PET-OMat-S (machine-learned potential) run on tetragonal Sn2CdBi2 (No. 139) finished: formation energy from the elements = 0.2 eV atom⁻¹
PET-OMAD-S (machine-learned potential) run on rhombohedral TiZrCN (No. 160), uniaxial strain ε = -1.6% along [1-100] finished: atomic volume = 11 A^3/atom
MACE-MPA-0 (machine-learned potential) run on orthorhombic Ba4AsCl5 (No. 71) finished: bulk modulus K = 26 GPa
DFT (PBEsol) run on rhombohedral ordered Cd0.6Hg0.4S0.2Se0.8 (No. 160) finished: atomic volume = 28 A^3/atom
PET-OMat-S (machine-learned potential) run on orthorhombic Co6Ag2FeNi (No. 38) finished: polycrystalline shear modulus in the Voigt-Reuss-Hill approximation = 39.57 GPa, VRH Young's modulus = 104.4 GPa, Poisson's ratio from the Hill-averaged bulk and shear moduli = 0.319, polycrystalline longitudinal sound velocity = 4.060 km s⁻¹, polycrystalline transverse sound velocity = 2.094 km s⁻¹, Debye temperature from elastic constants = 300.1 K
DFT (PBEsol) run on ZrPd2NiSi4 (Pm) finished: D(E) averaged from about 0.2 eV below to about 0.2 eV above EF = 0.364 states/eV per atom
r2SCAN meta-GGA run on Sr2CaNBi (P4/mmm) finished: atomic volume = 27 A^3/atom
HSE06 hybrid DFT run on Mn4Co8ZnIn3 (Pm-3m) finished: net spin moment = 1.8 μ_B/atom
EAM (force field) run on Ag2Cu4Al (Imm2) (remark: doubtful: it relaxed to a cell whose proportions differ from the given one's by over 8%) finished: polycrystalline shear modulus in the Voigt-Reuss-Hill approximation = 22.14 GPa, VRH Young's modulus = 62.24 GPa, Poisson's ratio from the Hill-averaged bulk and shear moduli = 0.406, polycrystalline longitudinal sound velocity = 4.133 km s⁻¹, polycrystalline transverse sound velocity = 1.644 km s⁻¹, Debye temperature from elastic constants = 228.0 K
PET-OMat-S (machine-learned potential) run on Fe2Co3Pt2Ni (I-4m2) finished: atomic volume = 12 A^3/atom
LAK run on tetragonal TiRu2Ni (No. 123) finished: atomic volume = 14 A^3/atom
rVV10 run on monoclinic C10H9BrClNO2 (No. 4) finished: calculated energy band gap = 3.7 eV
DFT (PBEsol) run on Na3ClI2 (Imm2) finished: atomic volume = 38 A^3/atom
r²SCAN+D3(BJ) run on stibnite (Sb2S3), (100) in-plane biaxial strain of -1.5% finished: longest S bond length in the first coordination shell = 2.656 Å, relative change in the (100) interplanar spacing = 1.384 %
DFT (PBEsol) run on rhombohedral AgSmO2 (No. 166) finished: formation energy from the elements = -1.9 eV atom⁻¹
EAM (force field) run on Co3PtNi2 (P3m1) finished: polycrystalline shear modulus in the Voigt-Reuss-Hill approximation = 61.57 GPa, VRH Young's modulus = 165.5 GPa, elastic modulus C11 = 274.6 GPa, elastic modulus C12 = 134.7 GPa, elastic modulus C13 = 116.1 GPa, elastic modulus C33 = 305.9 GPa
MACE-MPA-0 (machine-learned potential) run on tetragonal Hf2CrAg (No. 123) finished: elastic modulus C44 = 43.58 GPa, Poisson's ratio from the Hill-averaged bulk and shear moduli = 0.334, polycrystalline longitudinal sound velocity = 3.629 km s⁻¹, polycrystalline transverse sound velocity = 1.812 km s⁻¹, Debye temperature from elastic constants = 229.9 K
DFT (PBEsol) run on tetragonal Ba2FeF6 (No. 139), ferromagnetic (001) sheets with alternating magnetization finished: net spin moment = 0.0 μ_B/atom
DFT (PBEsol) run on monoclinic ordered In0.25Al0.75P0.5Sb0.25As0.25 (No. 8), (100) in-plane biaxial strain of -2% (remark: doubtful) finished: CBM effective mass = 0.32 m_e
DFT-LDA run on monoclinic TeAsI (No. 11), (100) in-plane biaxial strain of +2.4% (remark: doubtful) finished: CBM effective mass = 0.22 m_e
revPBE0 run on trigonal HfSnPtS6 (No. 162) finished: calculated energy band gap = 3.0 eV
rev-vdW-DF2 run on trigonal ordered PbWS1.5Se2.5 (No. 156) finished: D(E) averaged from about 0.4 eV below to about 0.4 eV above EF = 0.696 states/eV per atom
r2SCAN meta-GGA run on monoclinic Rb2AsGeH (No. 11) finished: CBM effective mass = 0.21 m_e
HSE06 hybrid DFT run on Cs2USe4 (I4/mmm) finished: calculated min. direct gap = 1.000 eV, harmonic average of the effective mass of holes over crystal directions = 0.355 m_e, polycrystalline shear modulus in the Voigt-Reuss-Hill approximation = 10.75 GPa, VRH Young's modulus = 27.86 GPa, elastic modulus C11 = 76.38 GPa, elastic modulus C12 = 9.67 GPa